DFT results

Task: estimate the r²SCAN result for the (10-12) surface of YGeAsO6 in P-31c.
Answer: surface energy 1.1 J/m2

Task: estimate the r²SCAN result for the (213) surface of GdAu3O6 in I41/a (remark: may be polar).
Answer: surface energy 1.2 J/m2

Task: estimate the r²SCAN result for the (0001) face of ScYLiNaSeS3 in #166 (remark: may be polar).
Answer: surface energy 1.2 J/m2

Task: estimate the r²SCAN result for the (011) face of Cu2SCl in #31.
Answer: surface energy 0.3 J/m2

Task: estimate the r²SCAN result for the (130) face of Al2GaCo in #63.
Answer: surface energy 1.4 J/m2

Task: estimate the r²SCAN result for the (011) face of Pd2MgCa2 in #71.
Answer: surface energy 0.9 J/m2

Task: estimate the r²SCAN result for the (110) face of CaLi2O in #129.
Answer: surface energy 0.6 J/m2

Q: What does r²SCAN give for the (010) face of AlMg2Y2LiB12 in #25?
A: The surface energy is 2.1 J/m2.

Q: What does r2SCAN+rVV10 give for the (112) face of SnFe2Nb2Te in #115 (ISPIN = 1)?
A: The surface energy is 2.3 J/m2.

Q: What does r2SCAN+rVV10 give for the (01-1) face of SiPF7 in #1?
A: The surface energy is 0.1 J/m2.

Task: estimate the r²SCAN result for the (130) face of Ta2YN4 in #63.
Answer: surface energy 1.4 J/m2

Task: estimate the r²SCAN result for the (211) face of In3AuPd2Ti3Li2 in #119 (remark: may be polar).
Answer: surface energy 1.6 J/m2